Crystal, Space group, Case, Functional, Result
4H-Ge, -, +1.5% [0001]/[11-20] shear strain, GFN1-xTB (tight binding), E_strained − E_unstrained 0.472 meV/atom; τ 0.419 GPa
RuFeP2, P21/m, -0.5% biaxial strain in the (001) plane, PET-OMat-S (machine-learned potential), E_strained − E_unstrained 0.701 meV/atom; direction-averaged in-plane stress σip (positive for tension) -1.809 GPa
MgPt4Zn3, I4/mmm, "(100) in-plane biaxial strain of +2.4%, no out-of-plane cell relaxation", PET-OMAD-S (machine-learned potential), E_strained − E_unstrained 17.40 meV/atom; direction-averaged in-plane stress σip (positive for tension) 7.695 GPa
Co2PdSi2, P4/mbm, +2.4% biaxial strain in the (100) plane, MACE-MPA-0 (machine-learned potential), E_strained − E_unstrained 10.52 meV/atom; direction-averaged in-plane stress σip (positive for tension) 5.843 GPa
TaWCo6, Pmm2, "(001) in-plane biaxial strain of +2%, no out-of-plane cell relaxation", PET-OMat-S (machine-learned potential), E_strained − E_unstrained 15.46 meV/atom; direction-averaged in-plane stress σip (positive for tension) 9.980 GPa
W3Mo2, Fmmm, "uniaxial ε_[001] = +1.5%, ε⊥ = 0", EAM (force field), E_strained − E_unstrained 5.363 meV/atom; uniaxial stress σ (positive in tension) 7.125 GPa
Zn3SnHg2S6, P1, "-3.6% uniaxial strain along [100], other dimensions held", r²SCAN, E_strained − E_unstrained 9.161 meV/atom; uniaxial stress σ (positive in tension) -3.523 GPa
CIF3, Cmc21, +0.75% biaxial strain in the (010) plane, rev-vdW-DF2, E_strained − E_unstrained 0.035 meV/atom; direction-averaged in-plane stress σip (positive for tension) 0.089 GPa